Task: estimate the DFT (r2SCAN) result for cubic LaYInGa in F-43m.
Answer: permittivity at 633 nm (ε1) -6.5 and permittivity at 633 nm (ε2) 26

Task: estimate the r²SCAN+rVV10 result for monoclinic C12H8N2O4Pd in P21/c.
Answer: electron mass (at 2° from the normal to the bc plane) 1.4 m_e, electron mass (at 2° from c) 4.7 m_e and electron mass (along b) 4.9 m_e

Task: estimate the r²SCAN+rVV10 result for monoclinic Ba5SrS6 in C2/m.
Answer: gap slope with pressure -33.5 meV/GPa, computed gap slope with log volume 1.59 eV, computed least direct gap slope with log volume 2.21 eV and hydrostatic bulk modulus 47.6 GPa

Q: What does r²SCAN+U give for monoclinic Zn3Mn3(AsO4)4 in P21/c?
A: The energy of formation is -1.68 eV/atom.

Q: What does r²SCAN+rVV10 give for orthorhombic Ba3LaTe4 in Cmmm?
A: The energy of formation is -2.02 eV/atom.

Q: What does DFT (r2SCAN) give for the 193Ir nuclear gamma resonance (NGR) spectrum of tetragonal RbLa9Ir4O24 in I4/m?
A: The mean isomer shift against Ir metal is 0.07 mm/s.

Q: What does DFT (r2SCAN) give for orthorhombic Y2RhB6 in Pbam?
A: The mean interband ε2 from 800 to 2500 nm is 20.

Task: estimate the DFT (r2SCAN) result for LaPd4Cu in Cmmm.
Answer: reflectance (450 nm) 58 %, reflectance (550 nm) 59 %, reflectance (633 nm) 58 % and reflectance (650 nm) 58 %